First-principles data

With DFT-r2SCAN, we obtain for Hf2CuSi (space group P21/m, no. 11) a width of hyperbolic range of 0.00 eV and a mean interband ε2 from 800 to 2500 nm of 31.